Formula & Space group & System & Functional & Remark & E_f [eV] \\
\hline
Al10Cu2Pt3 & I4/mmm, #139 & neutral Al monovacancy (next to 6 Al, 2 Cu and 2 Pt), 30-atom cell, from the pure elements & GGA-PBEsol & - & 2.37 \\
YLi2RbCl6 & R-3, #148 & neutral Li interstitial, 40-atom cell, from the pure elements & GGA-PBEsol & - & 1.18 \\
NbZrSb & I4/mmm, #139 & neutral Sb monovacancy, 30-atom cell, from the pure elements & GGA-PBEsol & - & 4.08 \\
Sn3Zr2S5Se5 & P3m1, #156 & neutral Se monovacancy (site 1 of 5), 45-atom cell, from the pure elements & r2SCAN+D3(BJ) & - & 1.60 \\
ZnRh2Nb & I4/mmm, #139 & neutral Nb-on-Zn antisite, 32-atom cell, from the pure elements & r2SCAN+SOC & doubtful: it includes the strain energy of another functional's geometry & 1.17 \\
IrSc2O6 & P4_2/mnm, #136 & neutral Sc-on-Ir antisite, 36-atom cell, from the pure elements & GGA-PBEsol & - & -4.54 \\
InPdLa & P31m, #157 & neutral La monovacancy, 27-atom cell, from the pure elements & r²SCAN & - & 3.26 \\
Nb2CrMn & P4/mmm & neutral Cr-on-Nb antisite, 32-atom cell, from the pure elements & SCAN+rVV10 & doubtful: it includes the strain energy of another functional's geometry & 1.18 \\
InCa3Na3P4 & P6_3mc, #186 & neutral Ca monovacancy, 44-atom cell, from the pure elements & HSE & doubtful: it includes the strain energy of another functional's geometry & 4.68 \\
MgTiGa2 & P4/mmm & neutral Ti-on-Ga antisite, 32-atom cell, from the pure elements & SevenNet-0 (machine-learned potential) & doubtful: it relaxed to a cell whose proportions differ from the given one's by over 8% & 0.81 \\
ZnMn4Ta & F-43m, #216 & neutral Mn-on-Zn antisite, 24-atom cell, from the pure elements & LDA & doubtful: it includes the strain energy of another functional's geometry & 0.24 \\
Mg3Cd5Se8 & Pm & neutral Se vacancy (site 4 of 6), 32-atom cell, from the pure elements & WC & doubtful: it includes the strain energy of another functional's geometry & 3.19 \\
VAgK2Cl6 & P-3m1, #164 & neutral Ag-on-K antisite, 30-atom cell, from the pure elements & r²SCAN & doubtful: the reference from which the result counts may be unsound & 3.03 \\
InZr4SiC2 & P-6m2, #187 & neutral In monovacancy, 32-atom cell, from the pure elements & r2SCAN+D3(BJ)-ATM & - & 2.97 \\
V2WSi6 & C222 & neutral W vacancy, 36-atom cell, from the pure elements & HSE & doubtful: it includes the strain energy of another functional's geometry & 3.23 \\
NbHf4N4 & I4/m, #87 & neutral H interstitial defect, 36-atom cell, from the pure elements & LDA & doubtful: it includes the strain energy of another functional's geometry & -1.00 \\
Ga4Rh2Mn & P4/mmm, #123 & neutral Rh-on-Ga antisite, 28-atom cell, from the pure elements & GGA-PBEsol & - & 1.26 \\
Al6As5Sb & C222, #21 & neutral Al monovacancy (next to 3 As and 1 Sb), 24-atom cell, from the pure elements & SCAN+rVV10 & - & 3.71 \\
GaIr2YCa & C2, #5 & neutral Ir monovacancy, 35-atom cell, from the pure elements & PET-OMat-S (machine-learned potential) & - & 1.76 \\
Ru2W2NbTa3 & Pmm2, #25 & neutral Ta monovacancy (site 2 of 3), 32-atom cell, from the pure elements & optB88-vdW & doubtful: it includes the strain energy of another functional's geometry & 3.76 \\
ZrSc2S3 & P6_3/mmc, #194 & neutral Zr monovacancy, 36-atom cell, from the pure elements & PET-OMat-S (machine-learned potential) & - & 0.63 \\
Rh5Sc6Ge & Immm, #71 & neutral Rh monovacancy (site 1 of 3), 24-atom cell, from the pure elements & r2SCAN+D3(BJ) & - & 2.06 \\
ThBaK2S4 & P2/m, #10 & neutral Ba interstitial, 32-atom cell, from the pure elements & r2SCAN+rVV10 & - & 0.76 \\
Ti4P3 & I-43d, #220 & neutral Ti interstitial, 28-atom cell, P-rich & GGA-PBEsol & - & 6.42 \\
Pt3TeS2Se3 & P3m1, #156 & neutral S monovacancy (site 1 of 2), 36-atom cell, from the pure elements & r²SCAN & doubtful: it includes the strain energy of another functional's geometry & 1.92 \\
IrTa8 & I4/mmm, #139 & neutral Ta monovacancy (8-fold site), 27-atom cell, Ta-rich & r2SCAN+SOC & - & 3.05 \\
AgAuSn & F-43m & neutral Sn interstitial, 24-atom cell, from the pure elements & HSE & doubtful: it includes the strain energy of another functional's geometry & 1.07 \\
YZnGa2 & P4/mmm & neutral Ga-on-Zn antisite, 32-atom cell, from the pure elements & HSE & doubtful: it includes the strain energy of another functional's geometry & -0.32 \\
Ga3In5Te3Se5 & P1, #1 & neutral Te monovacancy (site 3 of 3), 32-atom cell, from the pure elements & r2SCAN+D3(BJ) & - & 2.13 \\
PtMo2Ti3 & P4/mmm, #123 & neutral H interstitial defect, 24-atom cell, from the pure elements & r²SCAN & - & -0.36 \\
Al2GaN2As & P3m1, #156 & neutral As monovacancy (site 1 of 2), 48-atom cell, from the pure elements & r²SCAN & - & -0.56 \\
Al2Cu2NiRhHf2 & P-4m2, #115 & neutral Hf-on-Ni antisite, 32-atom cell, from the pure elements & HSE & doubtful: it includes the strain energy of another functional's geometry & 4.07 \\